Simulation summary

Compound  Symmetry  Theory  Result
BaMgPt₂Zn  I-4m2, no. 119  PET-MAD-S 1.6 (machine-learned potential)  polycrystalline shear modulus in the Voigt-Reuss-Hill approximation 28.60 GPa; Hill-averaged Young's modulus 75.98 GPa; C11 109.6 GPa; C12 43.42 GPa; C13 62.98 GPa; C33 108.4 GPa
Pd7Sb  Fm-3m  GFN1-xTB (tight binding)  polycrystalline shear modulus in the Voigt-Reuss-Hill approximation 19.61 GPa; Hill-averaged Young's modulus 56.51 GPa; C11 169.2 GPa; C12 154.8 GPa; C44 37.34 GPa; Poisson's ratio ν_H in the Hill approximation 0.441
Ga4S4TeSe  Imm2  DFT (PBEsol)  polycrystalline shear modulus in the Voigt-Reuss-Hill approximation 19.88 GPa; Hill-averaged Young's modulus 48.26 GPa; maximum zone-centre vibrational frequency of the computational cell 380.2 cm⁻¹; mixing enthalpy with respect to I41md Ga₂S₂Te and I41md Ga₂S₂Se 1.652 meV/atom; Poisson's ratio ν_H in the Hill approximation 0.214; longitudinal sound velocity v_l (polycrystalline) 3.641 km s⁻¹
In₃PSb₂  Pmm2, no. 25  DFT (PBEsol)  polycrystalline shear modulus in the Voigt-Reuss-Hill approximation 23.18 GPa; Hill-averaged Young's modulus 60.03 GPa; Poisson's ratio ν_H in the Hill approximation 0.295; theoretical Vickers hardness (H_v, empirical model) 3.500 GPa; longitudinal sound velocity v_l (polycrystalline) 3.815 km s⁻¹; transverse acoustic velocity v_T in polycrystalline form 2.058 km s⁻¹
marcasite-type NiSb₂  -  PET-OMAD-S (machine-learned potential)  polycrystalline shear modulus in the Voigt-Reuss-Hill approximation 34.04 GPa; Hill-averaged Young's modulus 90.88 GPa; Poisson's ratio ν_H in the Hill approximation 0.335; longitudinal sound velocity v_l (polycrystalline) 4.116 km s⁻¹; transverse acoustic velocity v_T in polycrystalline form 2.051 km s⁻¹; Debye characteristic temperature from elastic data 249.7 K
Cs₂Rb₃AgO₂Te  Pmm2, no. 25  MACE-MPA-0 (machine-learned potential)  polycrystalline shear modulus in the Voigt-Reuss-Hill approximation 8.36 GPa; Hill-averaged Young's modulus 21.78 GPa; maximum zone-centre vibrational frequency of the computational cell 504.2 cm⁻¹; mixing enthalpy with respect to P4/mmm Cs₅AgO₂Te and P4/mmm Rb₅AgO₂Te 2.634 meV/atom; Poisson's ratio ν_H in the Hill approximation 0.303; longitudinal sound velocity v_l (polycrystalline) 2.751 km s⁻¹
Zr₂As  I4/mmm, no. 139  PET-OMat-S (machine-learned potential)  polycrystalline shear modulus in the Voigt-Reuss-Hill approximation 58.96 GPa; Hill-averaged Young's modulus 152.0 GPa; C11 181.0 GPa; C12 110.2 GPa; C13 68.59 GPa; C33 224.0 GPa
K2CdO2  I4/mmm  DFT (PBEsol)  polycrystalline shear modulus in the Voigt-Reuss-Hill approximation 15.07 GPa; Hill-averaged Young's modulus 39.09 GPa; C11 43.83 GPa; C12 17.22 GPa; C13 22.19 GPa
ScSi2TaO8  I-4  PET-OMAD-S (machine-learned potential)  polycrystalline shear modulus in the Voigt-Reuss-Hill approximation 106.4 GPa; Hill-averaged Young's modulus 277.5 GPa; C11 456.4 GPa; C12 188.4 GPa; C13 139.5 GPa; C33 325.2 GPa
KNaZn₂Sb₂  P-3m1, no. 164  PET-OMAD-S+D3(BJ) (machine-learned potential)  polycrystalline shear modulus in the Voigt-Reuss-Hill approximation 23.52 GPa; Hill-averaged Young's modulus 56.74 GPa; C11 109.6 GPa; C12 30.62 GPa; C13 13.17 GPa; C33 27.11 GPa
AgIn2Ga  Cm  DFT (PBEsol)  polycrystalline shear modulus in the Voigt-Reuss-Hill approximation 13.63 GPa; Hill-averaged Young's modulus 37.90 GPa; direction-averaged Drude plasma frequency 8.014 eV; direction-averaged resistivity scaling figure of merit (ρ_0λ) 9.617 10⁻¹⁶ Ω m²; Poisson's ratio ν_H in the Hill approximation 0.390; longitudinal sound velocity v_l (polycrystalline) 3.074 km s⁻¹
Rh2AgGe  P4/mmm  PET-OMat-S (machine-learned potential)  polycrystalline shear modulus in the Voigt-Reuss-Hill approximation 45.34 GPa; Hill-averaged Young's modulus 125.0 GPa; C11 289.3 GPa; C12 74.99 GPa; C13 151.9 GPa; C33 211.2 GPa